Simulation summary

SiH3SiH2SiH2 on PtSi(011) (axes b < a < c), Si termination, precovered with 6.3 Cl per nm², A = 1.58 nm²
functional: r2SCAN+rVV10//rev-vdW-DF2
remark: the same calculation in rev-vdW-DF2 missed its lab check on clean surfaces
formation energy relative to SiH4(g) and H2(g): -0.02 eV
change in adsorption energy relative to the clean surface (positive = weaker binding): 1.17 eV

surface step Al(CH3)2Cl(ads) → Al(CH3)Cl(ads) + CH3(ads) on Al/Sc-terminated Al3Sc(111) with a preadsorbed acac coverage of 2.5 nm⁻², 2.03 nm² cell, acac: acetylacetonate
functional: harmonic transition-state theory on RPBE//rev-vdW-DF2
remark: the barrier may be too high, as the path starts above the reactants' lowest state; may be too fast, as any rise to the separated fragments isn't counted
log10 of the rate constant of the forward reaction in s⁻¹ at 200 °C: 0.6
log10 of the rate constant of the forward reaction in s⁻¹ at 300 °C: 2.7
log10 of the rate constant of the forward reaction in s⁻¹ at 400 °C: 4.2
log10 of the probability of reaction per impinging gas molecule at 300 °C, provided the layer does not block it: -8.7

cubic copper (Cu) in Fm-3m, no. 225, tantalum atoms randomly occupying copper lattice sites, c = 5.8/100 per lattice site
functional: DFT-PBEsol
shortest Ta–Ta distance: 2.60 Å
minimum interatomic distance r_min for Ta-Cu pairs: 2.54 Å
shortest Cu–Cu distance: 2.45 Å

elementary step SiH3CH3* → CH3* + SiH3* on CoSi(100) (Co/Si termination) precovered with 8.5 Cl per nm², A = 1.17 nm²
functional: RPBE//rev-vdW-DF2
remark: not checked against measurements; the surface itself rearranges
energy change of the surface reaction, each species adsorbed on its own: 2.58 eV

CF2 on bare Ge(111)-(2×2) featuring adatoms and rest atoms, molecular adsorption, coverage 0.60 nm⁻²
functional: r2SCAN+rVV10
remark: at best metastable, as a reacted form is lower in r2SCAN+rVV10; a bond of the surface opens
surface distortion energy: 1.16 eV
deformation energy of the adsorbate: 0.23 eV
interaction energy between the deformed adsorbate and the deformed surface: -3.35 eV
E_ads,nl (nonlocal dispersion part of the adsorption energy): -0.13 eV
ΔZPVE upon adsorption: 0.07 eV
highest harmonic vibrational frequency of the adsorbate: 1003 cm-1

Pr-doped polar orthorhombic Hf0.5Zr0.5O2 (Pca2₁) with Pr on 6.25% of cation sites and charge-compensating vacancies on 1.56% of O sites, stress-free, single Hf15Zr15Pr2O63 special quasirandom structure, collective polarization reversal through the Pbcm intermediate with oxygen crossing the cation planes
functional: DFT-r2SCAN
remark: the same calculation in r2SCAN+rVV10 missed its lab check; real films switch at far lower fields
intrinsic Ec from the steepest slope of the path (forward): 17.5 MV/cm
intrinsic coercive field from the maximum slope of the switching path, backward: 16.7 MV/cm

reaction NiI* → Ni* + I* on Ni/Si-terminated NiSi(010) (axes b < a < c)
functional: optB88-vdW//rev-vdW-DF2
remark: this method puts whole depositions too far uphill
energy change of the surface reaction, each species adsorbed on its own: 0.17 eV

C6H6 adsorbed on Pt(111)
functional: detailed balance with unit sticking on optB88-vdW//rev-vdW-DF2
remark: the same calculation in rev-vdW-DF2 missed its lab check on binding energies
log10(k_des/s⁻¹) at 200 °C: -1.1
log10(k_des/s⁻¹) at 300 °C: 2.2
log10(k_des/s⁻¹) at 400 °C: 4.5

cubic yttria, germanium on the yttrium site (GeY), charge 0, spin 1/2, on the Y site with 6 O at a mean 2.28 Å, about C3 symmetry, nucleus: Y with 6 O at 2.27 to 2.32 Å, 5.45 Å from the atom with the most spin, mean of 3 alike
functional: r2SCAN on HSE06 geometries
remark: this charge is never the stable one
site spin magnetisation (Voronoi-cell integration): 0.000 electrons

Al impurity at the coincidence-matched Rh(111)/bilayer-graphene heterointerface, area per solute 0.81 nm², commensurate at 13:16 surface cells, twist angle of 13.9°, in-plane strains of -1.6% and -1.6% in the graphene
functional: RPBE+D4
remark: the same calculation in r2SCAN missed its lab check; an idealized interface, with no sites tried inside the graphene; its dispersion energy is unsure; its electronic state is unsure
change in work of separation per solute atom (Rice-Wang model, solute left on the graphene surface, negative for embrittlement): 5.15 eV

InGaZnO4 in P2/m, Al on Ga's site next to a vacancy of Ga, with its cations ordered, net spin 1 μB at charge -2 and 0 μB at charge -3, in a metastable form at charge -3
functional: DFT-r2SCAN
ΔQ (-2/-3): 3.86 amu^½ Å
largest shift in atomic position between the relaxed -2 and -3 charge states: 0.31 Å

Ge dangling bond (backed by three Si) with added Cl near the interface of SiO2 on relaxed Si0.75Ge0.25(001), 0.6 Å from interface 2 on the Si0.75Ge0.25 side
functional: DFT-HSE06
remark: one site in one model; shallow levels aren't counted; a lower structure may be missing
stable charge state across the Si0.75Ge0.25 band gap: 0.00 e

one Mn adatom on strained Ti(0001) (εxx = εyy = +3%)
functional: DFT-PBEsol
remark: not checked against measurements; functionals disagree on its spin
exchange-mechanism migration barrier of the adatom at the surface: 0.337 eV

NiAl(110)/O-terminated α-quartz SiO2(0001) coincidence interface with Al substituted on Ni sites, antisite on the Ni sublattice at 1.6 Å from the interfacial plane, 1.74 nm² per antisite, 15:8 supercell matching, rotation 30°, in-plane strain in SiO2 of 2.9% and 0.8%
functional: DFT-r2SCAN
remark: not checked against measurements; an idealized interface, with no sites tried inside the SiO2; the partner has distorted
ΔE_seg from a substitutional site in bulk NiAl (negative = attractive): -2.65 eV

4H-SiC(0001), with one OH on each top Si atom, recoil ejection of H from the surface, primary knock-on atom H in the topmost position, 1 H–O bond to the slab, directed along the normal toward vacuum, 0.98 nm² cell, 0 K
functional: HSE06 on r2SCAN geometries
remark: not checked against measurements
energy required to fully detach neutral H without re-optimisation of any atomic positions: 5.43 eV

am-Ga2O3, O atom (bonded to 3 Ga; 3.63 Å from the defect) at an O vacancy holding two H (charge +2; as one H on metal and a hydroxyl; the missing O was bonded to 3 Ga; nearest metals Ga at 1.9 Å, Ga at 2.3 Å, Ga at 2.5 Å, Ga at 2.7 Å and Ga at 2.9 Å)
functional: DFT-r2SCAN
remark: such values missed their lab check; a learned potential made the glass
electric quadrupole coupling constant C_Q of the O-17 nucleus: 5.87 MHz
ηQ: 0.23

gaseous AlMe(NHtBu), name: (tert-butylamido)(methyl)aluminium
functional: G0W0@ωB97X-D3(BJ)//ωB97X-D3(BJ)
remark: not checked against measurements
binding energy of occupied level 7, counted from the highest, with levels of like energy grouped: 12.9 eV
binding energy of occupied level 8, counted from the highest, with levels of like energy grouped: 13.2 eV
binding energy of occupied level 9, counted from the highest, with levels of like energy grouped: 13.8 eV
binding energy of occupied level 10, counted from the highest, with levels of like energy grouped: 14.4 eV
binding energy of occupied level 11, counted from the highest, with levels of like energy grouped: 15.3 eV
binding energy of occupied level 12, counted from the highest, with levels of like energy grouped: 15.5 eV

alpha-Al2O3 in R-3c, Hf on Al's site next to Y on Al's site, in its lowest form at each charge
functional: DFT-r2SCAN
remark: the supercell may bias an open shell's anisotropy; not checked against measurements
rate of change of formation energy with (001) in-plane biaxial tensile strain at charge 0: -796 meV/%
formation energy change per unit tensile strain under [100] uniaxial stress, defect charge 0: -281 meV/%

diffusion of the pair of substitutional Cu and a vacancy on Si sites along the coincidence interface of tetragonal MoSi2(110) with Ti-terminated TiN(111), 4:9 heterointerface supercell, azimuthal angle 0.1°, misfit strain of 0.9% and 0.6% accommodated in TiN
functional: RPBE
remark: the same calculation in r2SCAN missed its lab check; an idealized interface
diffusion barrier along [-111]: 1.66 eV
in-plane hopping barrier perpendicular to [-111]: 1.66 eV
minimum migration barrier over directions, relative to the bulk value: 1.17 eV
migration barrier in the easiest direction minus the bulk's, plus the segregation energy: 0.11 eV

amorphous mixed oxide of indium, gallium and zinc in the atomic proportions 3:1:2, O atom (bonded to 2 In and 2 Zn; 3.57 Å from the defect) at an O vacancy with one H 2.8 Å away (charge -1; as H on metal; the missing O was bonded to 2 In, 1 Ga and 1 Zn; the metals nearest to the vacant site are In at 1.5 Å, In at 2.1 Å, Zn at 2.2 Å, Ga at 2.2 Å and Ga at 3.4 Å)
functional: HSE06 on r2SCAN geometries
remark: such values missed their lab check; a learned potential made the glass; metals trap two of the electrons, and in HSE06 such forms are almost never as stable as charge +1
electric quadrupole coupling constant C_Q of the O-17 nucleus: -3.15 MHz

a free-standing (110) film of 8 cation layers cut from cubic (fluorite, Fm-3m) CeO2, with 2 HCl taken up on each face per 42 Å² cell
functional: LDA on r2SCAN+rVV10 geometries
remark: not checked against measurements; sensitive to the arrangement of H
absolute vacuum-level difference between the two surfaces: 0.20 eV

clean w-ZnO(10-10), etch step NF3(g) → F (on 1 Zn) + F (on 2 Zn) + NF (on 1 O), with the surface's Zn-O formed, and Zn-O parted (NF3 breaking its N-F bond), in-plane cell area of 1.34 nm²
functional: HSE06-D3(BJ)//r2SCAN+rVV10
remark: not checked against measurements; a lower path may exist
intrinsic activation barrier (referenced to the adsorbed reactants): 0.75 eV
ETS (relative to separated reactants): 0.45 eV
reverse barrier height: 3.10 eV
effective activation energy Ea,eff (greatest rise from any state to any later state): 0.75 eV

amorphous In2O3, O atom (neighbours In at 2.09 Å (which has 4 O), In at 2.22 Å (6 O), In at 2.24 Å (6 O), In at 2.45 Å (6 O)), defect-free, quenched sample 7, 1 eV broadening, energy scale calibrated to ZnO's measured peak
functional: r2SCAN with half a core hole
remark: such values missed their lab check; a learned potential made the glass
O K-edge XANES onset energy at σ = 0.25 Mb: 531.26 eV
normalized first moment of the O K-edge XAS spectrum over 528–548 eV: 537.97 eV
X-ray absorption peak energy Ep (O K edge, 1st of 2 peaks): 534.0 eV
O K-edge absorption peak energy (2nd of 2 peaks): 538.1 eV

α-cristobalite SiO2 (101) with silanol number αOH = 4.9 nm⁻² (single silanols), Sr atom (bonded to 10 C, and to 2 O of the surface) of intact adsorbed Sr(C5Me5)2, adsorbed at an areal density of 0.61/nm²
functional: HSE06 ΔSCF on r2SCAN+rVV10 geometries
remark: not checked against measurements; at best metastable, as a reacted form is lower
core-level Sr 3d5/2 binding-energy shift (relative to Sr bonded to 10 C in gaseous Sr(C5Me5)2): -0.30 eV

P42/nmc-phase HfO2 whose cation sites are 18.8% Tb and whose O sites are 4.69% vacant, the vacancies compensating the dopant, relaxed lattice parameters and positions (zero stress), one Hf26Tb6O61 SQS, no configurational averaging
functional: DFT (LDA)
remark: not checked against measurements; the tetragonal cell is distorted, and is tetragonal only on average; nearer to cubic than to tetragonal
average ion-clamped dielectric constant ε∞: 5.03

cubic nickel monoaluminide (NiAl) in Pm-3m, no. 221, step kink (step edge ∥ [1-11]) on the (110) surface, unreconstructed vicinal (6 5 -2), kink separation 8.3 Å, terrace width 7.7 Å, kink Al excess of +0.5 atoms relative to crystal and terraces, Ni atom of coordination 8 (neighbours within 2.98 Å)
functional: DFT-PBEsol
displacement u⊥ from the bulk lattice site (normal to the vicinal plane, positive outwards): -0.23 Å
mean bond strain with respect to the bulk crystal: -3.5 %
εd − EF (occupied states only): -1.79 eV

cubic gallium(III) arsenide, gallium–nitrogen complex (GaAs–NAs), charge -1, spin 1/2, about C1 symmetry, nucleus: Ga with 4 Ga at 2.38 to 2.50 Å, part of the defect and with the most spin
functional: DD-PBE0 on HSE06 geometries
remark: the isotropic part lacks core polarization
Fermi contact term for ⁶⁹Ga: -40.9 MHz
⁶⁹Ga anisotropic hyperfine parameter b (A∥ = a + 2b): 71.6 MHz

amorphous gallium zinc oxide with an atomic Ga:Zn ratio of 5:1, O atom (bonded to 4 Ga; 3.65 Å from the defect) at interstitial H (charge +1; as a hydroxyl; nearest metals Ga at 2.3 Å, Ga at 2.8 Å, Ga at 2.9 Å, Zn at 2.9 Å and Ga at 3.1 Å)
functional: HSE06 on r2SCAN geometries
remark: such values missed their lab check; a learned potential made the glass
electric quadrupole coupling constant C_Q of the O-17 nucleus: 3.42 MHz

the reaction SiCl* → Cl* + Si* on Si-terminated tetragonal WSi2(112) precovered with 14.5 Si per nm², 1.24 nm² cell
functional: r2SCAN+rVV10//rev-vdW-DF2
remark: the same calculation in rev-vdW-DF2 missed its lab check on clean surfaces' barriers; the surface itself rearranges; the search may have missed a lower arrangement of the layer
reverse Ea relative to isolated adsorbed products: 1.23 eV
transition-state destabilisation relative to the clean surface, both energies referenced to the gas (positive = less stable): 0.19 eV

a shorted capacitor of wurtzite Al0.67Sc0.33N (0001) between W(110) electrodes, 8 cation planes thick, ordered alloy with zigzag chains of the rarer cation, bcc W strained to fit the film, abrupt single-domain model, with 1/3 N removed for each outermost cation at its top interface, polarized toward the top interface, planes counted from the interface that the polarization points away from
functional: r2SCAN+rVV10
remark: not checked against measurements
out-of-plane polar displacement of cations relative to anions in cation layer 1: 0.54 Å
out-of-plane polar displacement of cations relative to anions in cation layer 2: 0.51 Å
out-of-plane polar displacement of cations relative to anions in cation layer 3: 0.51 Å
out-of-plane polar displacement of cations relative to anions in cation layer 4: 0.51 Å
out-of-plane polar displacement of cations relative to anions in cation layer 5: 0.51 Å
out-of-plane polar displacement of cations relative to anions in cation layer 6: 0.51 Å

RuF5 on C2H5-precovered Ru(0001) (4.9 C2H5/nm²), A = 1.02 nm²
functional: rev-vdW-DF2
remark: the layer rearranges into a higher form than its reference, and a lower one may exist; the layer has a lower arrangement that the search missed; the search may have missed a lower arrangement of the layer
shortest bond from adsorbate Ru to surface Ru: 2.54 Å
d_min(F–Ru), adsorbate F to surface Ru: 2.11 Å
max. Ru-F bond length (adsorbate): 2.08 Å

H3PO4-induced Si–C bond scission in Si(OSiH3)2(OH)–CH3 (low-k OSG cluster model) in water, 3 further explicit waters, etchant at 1 mol/L, a second alternative to the lowest path found, dissociative path
functional: ωB97M-V/C-PCM//B3LYP-D4
remark: this method missed its lab check; rough, as a constrained structure stands in for a saddle
ΔG‡ at 25 °C (maximum rise in G from the reactants or any prior minimum): 198.3 kJ mol⁻¹